Crystal  Symmetry  Case  Functional  Remark  Result
polar Pca2₁ Hf0.5Zr0.5O2 containing Ga on 6.25% of cation sites together with compensating O-site vacancies on 1.56% of O sites  -  (111) film, biaxial strain ε = 0%, one quasi-random cation arrangement in a Hf15Zr15Ga2O63 cell  r²SCAN  not checked against measurements  mean static relative permittivity at constant strain 25.2; κ along the surface normal of the film (static, fixed strain) 26.2; average high-frequency dielectric constant ε∞ 4.81; ε11^S (static, a = long axis) 20.5; static relative permittivity εr along the b axis at constant strain 26.3; static dielectric constant along the polar c axis at fixed strain 28.8
breakup of the free TiCl3(OCH2CF3)⁻ ion into separated TiCl3 and OCH2CF3⁻ fragments  -  -  ωB97M-V//ωB97X-D3(BJ)  not checked against measurements  dissociation energy at 0 K 4.17 eV
polar Pca2₁ ZrO2 containing Mg on 3.12% of cation sites together with compensating O-site vacancies on 1.56% of O sites  -  (001) layer, +3% biaxial strain, one quasi-random Zr31MgO63 structure, lowest polarization-inversion path found with no constraint on the path, 32 formula units  r2SCAN+rVV10  -  volume per cation site at the transition state 35.44 Å³; calculated energy band gap (at the transition state) 4.04 eV
reactant complex of the gas-phase oxygen transfer RhCl3 + N2O → RhOCl3 + N2  -  in the singlet electronic state  ωB97X-D3(BJ)  -  sum of Hirshfeld charges on the atoms of the first reactant -0.14 e
gaseous GeMe3Cl  -  name: chlorotrimethylgermane  PBE0-D3(BJ)//ωB97X-D3(BJ)  not checked against measurements; the ion is at best metastable  vertical electron detachment energy of the weakly bound anionic fragment complex 3.29 eV
HfI4 on an initially clean (111) surface of Cu2O  -  0.81 intact molecules per nm²  r2SCAN+rVV10  partly dissociated, with a bond stretched by over 18%; the surface is metastable, as it has a lower form; at best metastable, as a reacted form is lower in r2SCAN+rVV10; a bond of the surface opens  slab deformation energy 3.05 eV; adsorbate strain energy (distortion/interaction analysis) 3.48 eV; adsorbate-surface interaction energy relative to the deformed fragments -11.70 eV; nonlocal correlation contribution to the adsorption energy (dispersion) -0.85 eV; ΔZPE of adsorption 0.02 eV; top harmonic vibrational wavenumber of the adsorbate 184 cm-1
gaseous WCl3  -  name: tungsten trichloride  CCSD(T)//ωB97X-D3(BJ)  not checked against measurements; a ground state's spin is unsure  adiabatic ionisation potential (AIP) 8.25 eV
C DB backed by three Si atoms near the 4H-SiC(1-100)/SiO2 interface  -  1.4 Å into the 4H-SiC from interface 2, Fermi level at the VBM of 4H-SiC, against H2 molecules  r²SCAN  one site in one model; not checked against measurements  formation energy relative to the H-passivated site (q = 0) 2.04 eV; formation energy relative to the H-passivated site (q = -1) 3.36 eV
free-standing rutile (P42/mnm) TiO2(001) slab with 5 cation layers  -  nothing adsorbed on either face  r2SCAN+rVV10  not checked against measurements  ⟨M–O⟩ bond length of 2-coordinated surface O atoms 1.89 Å; avg. Bader charge of surface O (CN = 2) -1.14 e
Ru  P63/mmc  cleavage on the (10-10) plane, bulk interplanar distance at the cut d = 1.56 Å  r²SCAN  r2SCAN probably overstates the clean faces' magnetism  cleavage stress σ at an opening of 0.15 Å (unrelaxed) 24.3 GPa; cleavage stress σ at an opening of 0.3 Å (unrelaxed) 37.4 GPa; cleavage stress σ at an opening of 0.45 Å (unrelaxed) 43.2 GPa; cleavage stress σ at an opening of 0.56 Å (unrelaxed) 44.2 GPa; cleavage stress σ at an opening of 0.6 Å (unrelaxed) 44.1 GPa; cleavage stress σ at an opening of 0.8 Å (unrelaxed) 41.0 GPa
gas-phase dissociation GaH2(OiPr)⁻ → GaH(OiPr) + H⁻  -  -  ωB97M-V//ωB97X-D3(BJ)  not checked against measurements  dissociation energy at 0 K 2.85 eV
amorphous AlOF  -  reaction Al* + 3 F* + 2 Ga(NMe2)3(g) → Al vacancy + AlF(NMe2)2(g) + 2 GaF(NMe2)2(g) at a top Al atom (originally bonded to 4 F and 2 O), in a rebuilt form of the surface, 1.39 nm² cell  RPBE//r2SCAN+rVV10  r2SCAN+rVV10 missed its lab check on which materials etch; one site of one small amorphous model  overall energy of reaction per atom etched 3.32 eV